First-principles data

crystal	space group	theory	result
CoNiPd2	P4/mmm	r2SCAN	reflectance (450 nm) 63 %; reflectance (550 nm) 71 %; reflectance (633 nm) 72 %; reflectance (650 nm) 72 %
monoclinic SnIn4Zn	P2_1/c, no. 14	r2SCAN	states at the Fermi level per eV per atom of its element (Zn 3d) 0.008; states at the Fermi level per eV per atom of its element (In 5s) 0.11; states at the Fermi level per eV per atom of its element (In 5p) 0.31; states at the Fermi level per eV per atom of its element (Sn 5s) 0.073; states at the Fermi level per eV per atom of its element (Sn 5p) 0.44
orthorhombic Zn5Ni5La2	Pmmm, no. 47	r2SCAN	plasma frequency 4.28 eV; rms Fermi velocity 4.35 ×10⁵ m/s; resistivity times mean free path 12.3 ×10⁻¹⁶ Ω m²; lowest plasma frequency 3.13 eV; highest plasma frequency 5.82 eV; resistivity times mean free path along best axis 7.36 ×10⁻¹⁶ Ω m²
monoclinic PdBa4	P2/m, no. 10	r2SCAN+rVV10	shear modulus 5.7 GPa; Young's modulus 14.4 GPa; Poisson ratio 0.27; density 4.15 g/cm³; hydrostatic bulk modulus 9.9 GPa; universal anisotropy index 4.1